Relaxed structures from a DFT study of Sc on Ta's site at the 1/2⟨111⟩ 71° mixed dislocation in Ta (Im-3m)

They can include metastable forms and reference structures, such as a clean host or a free molecule. Learned potentials proposed many of the starting structures, and made any amorphous part.

The defect in the dipole's cell (ScTa413), relaxed in PBEsol with the first 231 atoms held:
414
Lattice="30.8487 0 -0.4737 1.2608 27.9065 0.4453 0 0 8.5265" pbc="T T T"
Ta 14.874 15.332 0.028
Ta 7.152 10.682 0.148
Ta 10.999 13.112 0.087
Ta 7.092 15.407 0.147
Ta 19.155 22.257 0.098
Ta 10.897 8.396 0.165
Ta 3.28 12.8 0.208
Ta 23.549 24.294 0.231
Ta 4.018 3.467 0.433
Ta 8.194 5.916 0.442
Ta 27.9 21.998 0.473
Ta 8.321 1.388 0.553
Ta 12.544 3.618 0.685
Ta 25.194 19.517 0.75
Ta 13.573 13.009 0.996
Ta 13.613 17.757 0.997
Ta 17.624 19.985 0.979
Ta 9.647 20.142 1.04
Ta 5.534 22.376 1.026
Ta 13.698 22.417 1.038
Ta 1.227 24.447 0.955
Ta 9.606 24.735 1.019
Ta 5.402 26.893 0.951
Ta 6.077 8.172 1.098
Ta 9.707 10.812 1.052
Ta 5.829 12.969 1.112
Ta 9.69 15.467 1.05
Ta 5.74 17.719 1.105
Ta 21.946 22.139 1.067
Ta 17.883 24.565 1.094
Ta 13.751 26.983 1.077
Ta 1.963 15.114 1.179
Ta 1.703 19.909 1.154
Ta 26.382 24.253 1.28
Ta 2.677 1.157 1.415
Ta 6.875 3.611 1.431
Ta 30.835 22.162 1.491
Ta 11.108 1.388 1.567
Ta 11.217 5.923 1.664
Ta 31.465 17.425 1.678
Ta 27.564 19.526 1.82
Ta 8.526 8.387 1.937
Ta 16.213 17.662 1.913
Ta 20.225 19.872 1.871
Ta 4.061 24.584 1.924
Ta 8.203 26.988 1.936
Ta 12.26 10.707 1.957
Ta 8.401 13.1 2.016
Ta 12.291 15.434 1.957
Ta 8.356 17.796 2.011
Ta 4.319 20.026 2.043
Ta 12.322 20.127 1.968
Ta 16.417 22.349 1.992
Ta 8.263 22.433 1.974
Ta 12.353 24.729 1.994
Ta 4.626 10.489 2.079
Ta 4.515 15.278 2.082
Ta 24.877 21.99 2.094
Ta 20.705 24.43 2.068
Ta 16.543 26.885 2.065
Ta 5.258 5.752 2.266
Ta 29.218 24.302 2.327
Ta 5.515 1.293 2.397
Ta 9.711 3.66 2.478
Ta 13.907 1.295 2.568
Ta 22.75 19.713 2.738
Ta 30.013 19.743 2.659
Ta 2.568 26.757 2.815
Ta 10.998 13.112 2.929
Ta 14.874 15.332 2.871
Ta 10.988 17.809 2.925
Ta 14.983 20.069 2.899
Ta 2.786 22.284 2.927
Ta 19.155 22.257 2.94
Ta 10.982 22.448 2.926
Ta 6.848 24.683 2.892
Ta 10.978 27.022 2.926
Ta 10.897 8.396 3.007
Ta 7.152 10.682 2.99
Ta 7.092 15.407 2.989
Ta 3.157 17.596 3.046
Ta 6.974 20.103 2.959
Ta 15.106 24.668 2.965
Ta 3.28 12.8 3.051
Ta 23.549 24.294 3.073
Ta 4.018 3.467 3.275
Ta 8.194 5.916 3.284
Ta 27.9 21.998 3.315
Ta 8.321 1.388 3.396
Ta 12.544 3.618 3.527
Ta 25.193 19.517 3.592
Ta 13.573 13.009 3.838
Ta 13.613 17.757 3.839
Ta 17.624 19.985 3.821
Ta 1.227 24.447 3.798
Ta 5.402 26.893 3.793
Ta 6.078 8.172 3.94
Ta 9.707 10.812 3.894
Ta 9.69 15.466 3.893
Ta 5.74 17.719 3.947
Ta 9.647 20.142 3.882
Ta 21.946 22.139 3.909
Ta 5.534 22.376 3.869
Ta 13.698 22.417 3.88
Ta 17.883 24.565 3.937
Ta 9.606 24.735 3.861
Ta 13.751 26.983 3.919
Ta 5.829 12.969 3.954
Ta 1.963 15.114 4.021
Ta 1.703 19.909 3.996
Ta 26.382 24.253 4.122
Ta 2.677 1.157 4.257
Ta 6.875 3.611 4.273
Ta 30.835 22.162 4.333
Ta 11.108 1.388 4.409
Ta 11.216 5.923 4.506
Ta 31.465 17.425 4.52
Ta 27.564 19.526 4.662
Ta 20.225 19.872 4.714
Ta 8.527 8.387 4.779
Ta 12.26 10.707 4.799
Ta 12.291 15.434 4.799
Ta 16.213 17.662 4.755
Ta 12.322 20.127 4.81
Ta 16.417 22.349 4.834
Ta 8.263 22.433 4.816
Ta 4.061 24.584 4.767
Ta 12.353 24.729 4.836
Ta 8.203 26.988 4.778
Ta 4.626 10.489 4.921
Ta 8.401 13.1 4.858
Ta 4.515 15.278 4.924
Ta 8.356 17.796 4.853
Ta 4.319 20.026 4.885
Ta 24.877 21.99 4.937
Ta 20.705 24.43 4.911
Ta 16.543 26.885 4.907
Ta 5.258 5.752 5.108
Ta 5.515 1.293 5.239
Ta 29.218 24.302 5.169
Ta 9.711 3.66 5.32
Ta 13.907 1.295 5.41
Ta 30.013 19.743 5.501
Ta 22.75 19.713 5.581
Ta 14.874 15.332 5.713
Ta 14.984 20.069 5.741
Ta 6.848 24.683 5.734
Ta 2.568 26.757 5.657
Ta 10.897 8.396 5.849
Ta 7.152 10.682 5.833
Ta 10.999 13.113 5.771
Ta 7.092 15.407 5.831
Ta 10.988 17.809 5.767
Ta 6.974 20.103 5.801
Ta 2.786 22.284 5.769
Ta 19.155 22.257 5.782
Ta 10.982 22.448 5.768
Ta 15.106 24.668 5.807
Ta 10.978 27.022 5.768
Ta 3.28 12.8 5.893
Ta 3.157 17.596 5.889
Ta 23.549 24.295 5.915
Ta 4.018 3.467 6.117
Ta 8.194 5.916 6.127
Ta 8.321 1.388 6.238
Ta 27.899 21.998 6.158
Ta 12.544 3.618 6.369
Ta 25.194 19.517 6.434
Ta 1.227 24.447 6.64
Ta 5.402 26.893 6.635
Ta 9.707 10.812 6.736
Ta 13.573 13.009 6.68
Ta 9.69 15.467 6.735
Ta 13.613 17.757 6.681
Ta 17.624 19.985 6.663
Ta 9.647 20.142 6.724
Ta 5.534 22.376 6.711
Ta 13.698 22.417 6.722
Ta 9.606 24.735 6.703
Ta 6.077 8.172 6.782
Ta 5.829 12.969 6.796
Ta 5.74 17.719 6.789
Ta 1.703 19.909 6.838
Ta 21.946 22.139 6.751
Ta 17.883 24.565 6.779
Ta 13.751 26.983 6.761
Ta 1.963 15.114 6.864
Ta 26.382 24.253 6.964
Ta 2.677 1.157 7.099
Ta 6.875 3.611 7.115
Ta 30.835 22.162 7.175
Ta 11.108 1.388 7.251
Ta 11.217 5.923 7.347
Ta 31.465 17.425 7.362
Ta 27.564 19.526 7.504
Ta 8.527 8.387 7.621
Ta 12.26 10.707 7.641
Ta 12.291 15.434 7.642
Ta 16.213 17.662 7.598
Ta 20.225 19.872 7.555
Ta 4.061 24.584 7.609
Ta 8.203 26.988 7.62
Ta 8.401 13.1 7.7
Ta 8.356 17.796 7.695
Ta 4.319 20.026 7.727
Ta 12.322 20.127 7.653
Ta 16.417 22.349 7.676
Ta 8.263 22.433 7.659
Ta 12.353 24.729 7.678
Ta 16.543 26.885 7.75
Ta 4.626 10.49 7.763
Ta 4.515 15.278 7.767
Ta 24.877 21.99 7.778
Ta 20.705 24.43 7.752
Ta 5.258 5.752 7.95
Ta 29.218 24.303 8.01
Ta 5.515 1.293 8.081
Ta 9.712 3.66 8.162
Ta 13.907 1.295 8.252
Ta 30.014 19.743 8.343
Ta 22.751 19.713 8.422
Ta 2.568 26.757 8.5
Ta 10.988 17.809 8.61
Ta 6.974 20.103 8.643
Ta 14.983 20.069 8.584
Ta 2.786 22.284 8.612
Ta 10.982 22.448 8.611
Ta 6.848 24.683 8.577
Ta 15.106 24.668 8.65
Ta 10.978 27.022 8.611
Ta 3.157 17.596 8.731
Ta 22.345 0.929 -0.16
Ta 18.207 3.348 -0.178
Ta 30.352 10.196 -0.19
Ta 30.264 14.945 -0.199
Ta 26.492 3.173 -0.106
Ta 22.392 5.493 -0.119
Ta 30.559 5.537 -0.111
Ta 26.449 7.772 -0.123
Ta 18.464 7.929 -0.065
Ta 22.478 10.162 -0.074
Ta 26.403 12.453 -0.139
Ta 22.519 14.906 -0.08
Ta 30.693 1.02 -0.037
Ta 14.781 10.532 0.032
Ta 18.659 12.712 -0.024
Ta 3.542 8.005 0.233
Ta 19.362 26.749 0.204
Ta 27.772 26.523 0.361
Ta 16.73 1.161 0.711
Ta 25.113 0.891 0.828
Ta 20.984 3.24 0.793
Ta 25.114 5.462 0.824
Ta 16.939 5.655 0.816
Ta 29.124 7.811 0.799
Ta 25.106 10.109 0.824
Ta 29 12.505 0.765
Ta 25.093 14.802 0.826
Ta 28.941 17.232 0.765
Ta 29.247 3.231 0.862
Ta 21.106 7.844 0.854
Ta 17.312 10.375 0.934
Ta 21.216 12.588 0.889
Ta 17.431 15.2 0.941
Ta 21.309 17.38 0.883
Ta 13.339 8.198 1.018
Ta 2.088 10.319 1.183
Ta 22.186 26.616 1.19
Ta 2.46 5.63 1.303
Ta 30.579 26.619 1.36
Ta 19.551 1.027 1.693
Ta 15.387 3.481 1.688
Ta 23.771 7.787 1.743
Ta 27.738 10.118 1.746
Ta 27.692 14.814 1.739
Ta 27.892 0.924 1.819
Ta 23.74 3.181 1.765
Ta 27.834 5.479 1.784
Ta 19.672 5.562 1.768
Ta 19.879 10.254 1.846
Ta 23.801 12.483 1.801
Ta 23.832 17.206 1.798
Ta 15.865 8.041 1.884
Ta 16.117 12.862 1.907
Ta 19.972 15.052 1.851
Ta 0.73 12.636 2.146
Ta 0.926 7.889 2.188
Ta 24.985 26.522 2.19
Ta 1.186 3.329 2.304
Ta 30.264 14.945 2.644
Ta 22.342 0.925 2.68
Ta 26.496 3.166 2.73
Ta 18.205 3.344 2.663
Ta 22.395 5.493 2.722
Ta 30.565 5.536 2.73
Ta 14.146 5.772 2.69
Ta 26.449 7.772 2.719
Ta 30.357 10.197 2.651
Ta 26.409 12.46 2.697
Ta 26.387 17.102 2.704
Ta 30.694 1.018 2.805
Ta 18.455 7.929 2.772
Ta 22.479 10.155 2.764
Ta 18.657 12.717 2.818
Ta 22.518 14.909 2.761
Ta 18.78 17.539 2.822
Ta 14.78 10.531 2.874
Ta 19.362 26.75 3.047
Ta 3.541 8.005 3.076
Ta 27.773 26.524 3.203
Ta 16.729 1.159 3.553
Ta 20.985 3.242 3.636
Ta 25.145 5.414 3.649
Ta 29.121 7.81 3.642
Ta 29.005 12.507 3.61
Ta 28.941 17.232 3.607
Ta 25.113 0.885 3.673
Ta 29.251 3.228 3.706
Ta 16.935 5.652 3.66
Ta 21.049 7.84 3.68
Ta 25.131 10.155 3.652
Ta 21.218 12.584 3.732
Ta 25.093 14.805 3.669
Ta 21.309 17.381 3.725
Ta 17.308 10.378 3.78
Ta 17.431 15.2 3.783
Ta 13.339 8.198 3.859
Ta 2.088 10.319 4.025
Ta 22.185 26.615 4.032
Ta 2.461 5.63 4.145
Ta 30.579 26.62 4.202
Ta 19.549 1.024 4.532
Ta 15.385 3.481 4.531
Ta 23.739 3.177 4.605
Ta 27.842 5.474 4.624
Ta 19.665 5.558 4.607
Sc 23.771 7.784 4.633
Ta 27.74 10.119 4.587
Ta 23.802 12.493 4.641
Ta 27.693 14.814 4.583
Ta 23.832 17.208 4.641
Ta 27.892 0.922 4.664
Ta 15.864 8.04 4.73
Ta 19.875 10.253 4.685
Ta 16.116 12.864 4.75
Ta 19.972 15.051 4.692
Ta 0.928 7.888 5.027
Ta 0.731 12.638 4.989
Ta 24.985 26.521 5.032
Ta 1.187 3.329 5.148
Ta 22.345 0.923 5.521
Ta 18.204 3.345 5.505
Ta 14.145 5.773 5.532
Ta 30.356 10.199 5.491
Ta 26.402 12.448 5.544
Ta 30.264 14.946 5.486
Ta 26.386 17.102 5.546
Ta 30.694 1.019 5.647
Ta 26.489 3.176 5.577
Ta 22.359 5.443 5.583
Ta 30.563 5.534 5.571
Ta 26.508 7.764 5.578
Ta 18.467 7.927 5.619
Ta 22.454 10.208 5.623
Ta 22.52 14.909 5.602
Ta 14.78 10.533 5.716
Ta 18.654 12.714 5.657
Ta 18.779 17.539 5.664
Ta 3.542 8.005 5.918
Ta 19.362 26.75 5.889
Ta 27.773 26.523 6.045
Ta 16.728 1.159 6.395
Ta 29.003 12.51 6.45
Ta 28.941 17.231 6.449
Ta 25.116 0.887 6.513
Ta 20.979 3.232 6.483
Ta 29.25 3.227 6.548
Ta 25.111 5.463 6.51
Ta 16.933 5.654 6.501
Ta 21.108 7.845 6.538
Ta 29.132 7.812 6.488
Ta 25.105 10.102 6.509
Ta 25.094 14.807 6.511
Ta 17.308 10.376 6.621
Ta 21.212 12.596 6.578
Ta 17.431 15.2 6.625
Ta 21.309 17.38 6.567
Ta 13.34 8.199 6.702
Ta 2.088 10.318 6.868
Ta 22.185 26.616 6.875
Ta 2.461 5.63 6.987
Ta 30.578 26.62 7.044
Ta 19.549 1.026 7.377
Ta 23.742 3.181 7.445
Ta 15.387 3.481 7.374
Ta 19.671 5.563 7.448
Ta 27.735 10.121 7.427
Ta 27.691 14.814 7.423
Ta 27.89 0.924 7.504
Ta 27.833 5.478 7.464
Ta 23.77 7.786 7.52
Ta 19.878 10.253 7.526
Ta 23.801 12.483 7.481
Ta 19.972 15.051 7.536
Ta 23.832 17.207 7.484
Ta 15.866 8.042 7.569
Ta 16.117 12.863 7.592
Ta 0.729 12.636 7.832
Ta 0.926 7.888 7.872
Ta 24.986 26.522 7.875
Ta 1.186 3.329 7.991
Ta 14.146 5.773 8.374
Ta 26.387 17.101 8.388
Ta 18.779 17.54 8.506

The defect in the perfect supercell (ScTa215), relaxed in PBEsol with the first 36 atoms held:
216
Lattice="21.4369 0 -0.9474 12.0583 20.8855 0 0 0 8.5265" pbc="T T T"
Ta 8.039 9.283 0
Ta 12.058 11.603 0
Ta 24.117 13.924 0
Ta 20.097 16.244 0
Ta 10.719 9.283 0.947
Ta 6.699 11.603 0.947
Ta 18.757 13.924 0.947
Ta 22.777 16.244 0.947
Ta 9.379 6.962 1.895
Ta 9.379 11.603 1.895
Ta 21.437 13.924 1.895
Ta 21.437 18.565 1.895
Ta 8.039 9.283 2.842
Ta 12.058 11.603 2.842
Ta 24.117 13.924 2.842
Ta 20.097 16.244 2.842
Ta 10.719 9.283 3.79
Ta 6.699 11.603 3.79
Ta 18.757 13.924 3.79
Ta 22.777 16.244 3.79
Ta 9.379 6.962 4.737
Ta 9.379 11.603 4.737
Ta 21.437 13.924 4.737
Ta 21.437 18.565 4.737
Ta 8.039 9.283 5.684
Ta 12.058 11.603 5.684
Ta 24.117 13.924 5.684
Ta 20.097 16.244 5.684
Ta 10.719 9.283 6.632
Ta 6.699 11.603 6.632
Ta 18.757 13.924 6.632
Ta 22.777 16.244 6.632
Ta 9.379 6.962 7.579
Ta 9.379 11.603 7.579
Ta 21.437 13.924 7.579
Ta 21.437 18.565 7.579
Ta 8.041 0 0
Ta 4.022 2.32 0.001
Ta 12.056 2.321 0.002
Sc 20.097 2.321 0
Ta 8.041 4.642 0
Ta 16.068 4.646 0
Ta 4.024 6.963 0
Ta 12.055 6.964 0.001
Ta 20.097 6.971 0
Ta 16.077 9.286 -0.001
Ta 24.119 9.286 0.001
Ta 20.098 11.606 0
Ta 8.039 13.921 0.001
Ta 16.078 13.923 -0.001
Ta 12.057 16.24 0.001
Ta 28.134 16.242 -0.001
Ta 16.083 18.564 0
Ta 24.114 18.563 0
Ta 28.127 20.882 0
Ta 10.717 0 0.948
Ta 6.701 2.32 0.945
Ta 14.735 2.322 0.946
Ta 2.689 4.645 0.948
Ta 10.717 4.642 0.948
Ta 6.702 6.964 0.947
Ta 14.733 6.963 0.947
Ta 22.778 6.963 0.945
Ta 18.759 9.287 0.946
Ta 14.738 11.604 0.948
Ta 22.777 11.606 0.947
Ta 10.718 13.921 0.948
Ta 26.796 13.922 0.949
Ta 14.738 16.241 0.949
Ta 10.719 18.557 0.948
Ta 18.761 18.563 0.947
Ta 26.792 18.564 0.947
Ta 14.748 20.88 0.947
Ta 18.726 4.692 0.969
Ta 30.782 20.834 0.972
Ta 13.393 -0.002 1.895
Ta 1.401 2.317 1.912
Ta 9.379 2.321 1.895
Ta 17.416 2.321 1.893
Ta 5.364 4.645 1.893
Ta 13.393 4.644 1.896
Ta 21.438 4.641 1.889
Ta 17.411 6.974 1.902
Ta 5.361 9.284 1.894
Ta 13.397 9.285 1.895
Ta 21.438 9.287 1.894
Ta 17.416 11.604 1.894
Ta 25.457 11.604 1.894
Ta 13.398 13.921 1.895
Ta 9.38 16.24 1.895
Ta 17.419 16.242 1.895
Ta 25.456 16.243 1.895
Ta 13.399 18.564 1.892
Ta 29.469 18.553 1.903
Ta 17.422 20.88 1.893
Ta 0 -0.001 2.838
Ta 8.041 0 2.842
Ta 16.074 -0.001 2.841
Ta 4.034 2.32 2.847
Ta 12.057 2.321 2.841
Ta 8.041 4.641 2.843
Ta 16.075 4.642 2.841
Ta 4.023 6.965 2.841
Ta 12.057 6.964 2.844
Ta 20.098 6.964 2.84
Ta 16.077 9.283 2.843
Ta 24.117 9.283 2.841
Ta 20.097 11.604 2.843
Ta 8.038 13.922 2.843
Ta 16.078 13.924 2.842
Ta 12.058 16.24 2.842
Ta 28.136 16.244 2.844
Ta 16.081 18.561 2.841
Ta 24.115 18.564 2.843
Ta 20.097 2.321 2.889
Ta 10.718 -0.001 3.789
Ta 6.702 2.32 3.79
Ta 14.732 2.321 3.79
Ta 2.682 4.644 3.788
Ta 10.718 4.642 3.789
Ta 18.756 4.645 3.796
Ta 6.701 6.963 3.79
Ta 14.736 6.961 3.792
Ta 22.781 6.968 3.787
Ta 18.759 9.283 3.79
Ta 14.737 11.605 3.791
Ta 22.777 11.605 3.789
Ta 10.718 13.923 3.79
Ta 26.796 13.923 3.79
Ta 14.738 16.244 3.789
Ta 10.718 18.563 3.789
Ta 18.758 18.564 3.79
Ta 26.794 18.566 3.793
Ta 14.74 20.882 3.787
Ta 30.812 20.882 3.796
Ta 5.359 -0.002 4.737
Ta 13.399 -0.001 4.737
Ta 1.345 2.32 4.741
Ta 9.379 2.321 4.737
Ta 17.413 2.322 4.733
Ta 5.358 4.642 4.737
Ta 13.399 4.643 4.737
Ta 21.44 4.645 4.73
Ta 17.415 6.968 4.737
Ta 5.361 9.284 4.736
Ta 13.397 9.284 4.738
Ta 21.436 9.283 4.734
Ta 17.418 11.603 4.737
Ta 25.457 11.604 4.737
Ta 13.398 13.923 4.737
Ta 9.38 16.244 4.74
Ta 17.419 16.243 4.736
Ta 25.456 16.243 4.738
Ta 13.401 18.559 4.737
Ta 29.472 18.559 4.739
Ta 20.097 2.32 5.638
Ta 8.04 -0.001 5.685
Ta 4.025 2.321 5.684
Ta 12.056 2.321 5.684
Ta 8.04 4.642 5.685
Ta 16.077 4.645 5.687
Ta 4.022 6.961 5.681
Ta 12.058 6.963 5.684
Ta 20.098 6.964 5.685
Ta 16.078 9.283 5.685
Ta 24.117 9.283 5.683
Ta 20.098 11.605 5.684
Ta 8.039 13.922 5.685
Ta 16.078 13.922 5.683
Ta 12.056 16.244 5.684
Ta 28.136 16.244 5.686
Ta 16.08 18.566 5.682
Ta 24.115 18.564 5.684
Ta 12.06 20.882 5.678
Ta 28.134 20.883 5.687
Ta 2.683 -0.001 6.632
Ta 10.717 0 6.631
Ta 18.757 0.001 6.638
Ta 6.7 2.321 6.632
Ta 14.724 2.321 6.627
Ta 2.683 4.642 6.633
Ta 10.717 4.642 6.631
Ta 18.758 4.643 6.636
Ta 6.701 6.963 6.631
Ta 14.735 6.965 6.633
Ta 22.784 6.974 6.623
Ta 18.758 9.287 6.632
Ta 14.738 11.603 6.632
Ta 22.778 11.605 6.631
Ta 10.718 13.923 6.631
Ta 26.796 13.923 6.633
Ta 14.739 16.244 6.631
Ta 10.718 18.563 6.634
Ta 18.759 18.563 6.63
Ta 26.793 18.562 6.633
Ta 1.341 2.32 7.581
Ta 9.379 2.321 7.579
Ta 17.357 2.323 7.562
Ta 5.364 4.644 7.578
Ta 13.394 4.647 7.581
Ta 21.471 4.693 7.554
Ta 17.417 6.963 7.582
Ta 5.36 9.284 7.579
Ta 13.397 9.285 7.579
Ta 21.436 9.287 7.579
Ta 17.418 11.605 7.579
Ta 25.457 11.605 7.578
Ta 13.399 13.923 7.58
Ta 9.378 16.241 7.58
Ta 17.418 16.242 7.579
Ta 25.455 16.243 7.58
Ta 13.405 18.553 7.572
Ta 29.475 18.564 7.581
Ta 17.423 20.883 7.578
Ta 25.452 20.882 7.581
Ta 12.09 20.836 8.505
